{"formula": "MnP-type PtGe", "sg": "No. 62", "xc": "DFT-PBEsol", "density of states within about 0.2 eV of the Fermi level [states/eV per atom]": 0.267}
{"formula": "monoclinic Y3Sc2AlN6", "sg": "No. 8", "xc": "DFT-r2SCAN", "energy of formation [eV/atom]": -1.85}
{"formula": "monoclinic GeSi5", "sg": "No. 12", "case": "-1% uniaxial strain along [010]", "xc": "GLLB-SC", "calculated band gap [eV]": 0.84}
{"formula": "orthorhombic GdFe6Tl6", "sg": "No. 71", "xc": "PBE+U", "largest spin moment on one atom [μB]": 7.050}
{"formula": "SiGe3C4", "sg": "P-43m", "case": "-1.5% biaxial strain in the (111) plane", "xc": "DFT-PBEsol", "energy relative to the unstrained cell [meV/atom]": 8.651, "mean in-plane stress, positive in tension [GPa]": -8.160}
{"formula": "orthorhombic MnGeO4", "sg": "No. 65", "case": "+2% biaxial strain in the (001) plane", "xc": "DFT-PBE", "calculated band gap [eV]": 0.30}
{"formula": "LiCo2Sn", "sg": "Fm-3m", "xc": "MACE-MPA-0 (machine-learned potential)", "shear modulus (Hill average) [GPa]": 52.13, "Young's modulus (Hill average) [GPa]": 133.7, "elastic constant C11 [GPa]": 135.6, "elastic constant C12 [GPa]": 86.01, "elastic constant C44 [GPa]": 85.29, "Poisson's ratio (Hill average)": 0.283}
{"formula": "hexagonal VAs2", "sg": "No. 180", "xc": "DFT-PBEsol", "density [g/cm³]": 7.369, "mean distance to the nearest neighbour [Å]": 2.709, "lattice constant a [Å]": 4.724, "lattice constant c [Å]": 7.022, "mean distance from the As site to its 10 nearest neighbours [Å]": 2.720}